{"formula": "FePt₆In", "sg": "P4/mmm, #123", "xc": "DFT-r2SCAN", "largest on-site spin moment (sphere-integrated) [μ_B]": 3.63}
{"formula": "SrMnO₃", "sg": "P6₃mc, #186", "xc": "r²SCAN+U shifted to the HSE06 gap", "direct absorption edge (α = 1 μm⁻¹) [eV]": 4.29, "calculated optical absorption onset relative to E_g [eV]": 0.39, "direct absorption edge (α = 10 μm⁻¹) [eV]": 4.54, "coefficient of direct absorption for 589 nm light [per μm]": 0.00, "ideal solar cell efficiency η (thickness L = 0.5 μm, direct absorption) [%]": 0.0}
{"formula": "Sr₃InGa₃", "sg": "C2/m, #12", "xc": "DFT-r2SCAN", "elastic tensor component C11 [GPa]": 54.7, "elastic tensor component C12 [GPa]": 30.5, "elastic tensor component C13 [GPa]": 22.0, "elastic tensor component C22 [GPa]": 63.6, "elastic tensor component C23 [GPa]": 16.6, "elastic tensor component C33 [GPa]": 73.5}
{"formula": "Fe₇Ni₃", "sg": "C2/m, #12", "xc": "DFT-r2SCAN", "ρλ product along the least favorable axis [×10⁻¹⁶ Ω m²]": 12.1, "transport spin polarisation [%]": 82}
{"formula": "Pd₂Pt₂Cu₅", "sg": "P-1, #2", "xc": "DFT-r2SCAN", "Drude plasma frequency [eV]": 4.78, "rms Fermi velocity ⟨v_F²⟩^(1/2) [×10⁵ m/s]": 5.36, "λ × ρ_0 [×10⁻¹⁶ Ω m²]": 12.7, "plasma frequency along the direction where it is lowest [eV]": 3.80, "maximum Drude plasma frequency [eV]": 5.29, "ρλ product along the best axis [×10⁻¹⁶ Ω m²]": 11.0}
{"formula": "Y2RhCu2", "sg": "C2/m", "xc": "DFT-r2SCAN", "Im ε_inter at ħω = 3 eV": 12, "Im ε_inter at ħω = 5 eV": 5.7}
{"formula": "Cs2NaBiCl6", "sg": "Fm-3m", "xc": "r²SCAN+rVV10", "elastic tensor component C11 [GPa]": 50.2, "elastic tensor component C12 [GPa]": 10.3, "elastic tensor component C44 [GPa]": 9.6}
{"formula": "C8H2Ni2O6", "sg": "R3m", "xc": "r²SCAN+rVV10", "average Bader volume of Ni [Å³]": 10.9, "average Bader volume of H [Å³]": 6.2, "average Bader volume of C [Å³]": 9.0, "average Bader volume of O [Å³]": 14.3}
{"formula": "V₂Ga₃", "sg": "P4/m, #83", "xc": "DFT-r2SCAN", "average Bader charge of V [e]": 0.70, "average Bader charge of Ga [e]": -0.47}
{"formula": "In₂Te₃", "sg": "Imm2, #44", "xc": "DFT-HSE06", "calculated electronic band gap [eV]": 0.93, "measured": "In2Te3 (α, F-43m): band gap 1.12 eV (thermal gap, Hall effect)"}
{"formula": "C20H20I2N8", "sg": "P-1", "xc": "r²SCAN+rVV10", "EFG tensor eigenvalue V_zz for I [×10²¹ V/m²]": 133, "asymmetry parameter of the electric field gradient at I": 0.01, "abs(C_Q) for I [MHz]": 2219, "highest pure quadrupole resonance frequency of iodine [MHz]": 666}
{"formula": "CsTlFeBr₄", "sg": "P2₁/m, #11", "xc": "r²SCAN+U+rVV10", "average Bader charge of Cs [e]": 0.86, "average Bader charge of Tl [e]": 0.71, "average Bader charge of Fe [e]": 1.17, "average Bader charge of Br [e]": -0.68}